crystal & symmetry & case & theory & vacuum work function [eV] & observed \\
\hline
Ho$_2$In & #194 & (0001) slab, top layer HoIn, then Ho & DFT (r2SCAN) & 3.59 & - \\
Ti$_3$NiIr$_2$GaAl$_2$ & #38 & (010) slab, top layer a half-occupied layer of Al, then Ir & DFT (r2SCAN) & 4.42 & - \\
La$_6$As$_5$Te & #12 & (131) slab, top layer La$_6$As$_5$Te, then La & r²SCAN+rVV10 & 3.19 & - \\
NpPd$_2$Si$_2$ & #139 & (001) slab, top layer Si, then 2 Pd & DFT (r2SCAN) & 4.62 & - \\
YbB$_6$ & #221 & (100) slab, top layer a half-occupied layer of Yb, then B & DFT (r2SCAN) & 4.18 & YbB6 (Pm-3m): work function = 3.13 eV (thermionic emission) \\
Ni$_2$B & #140 & (110) slab, top layer a half-occupied layer of Ni, then Ni & DFT (r2SCAN) & 4.52 & - \\
ZrNi$_2$Al$_5$ & #139 & (001) slab, top layer ZrAl, then 2 Al & DFT (r2SCAN) & 4.20 & - \\
Ta6MoPt & I4/mmm & (114) surface, ending in Ta6MoPt over Ta6MoPt & DFT (r2SCAN) & 4.67 & - \\